First-principles data

| compound | space group | case | method | vibrational frequency in the harmonic approximation [1/cm] | harmonic LVM frequency for ¹⁰B instead of ¹¹B at the defect B site [1/cm] |
|---|---|---|---|---|---|
| wurtzite gallium nitride | P6$_3$mc, No. 186 | boron–nitrogen complex (B$_{\mathrm{Ga}}$–N$_{\mathrm{i}}$), charge +3, Cs symmetry, local vibrational mode: the 2nd highest of 13 | DFT (r2SCAN) | 1166 | 1205 |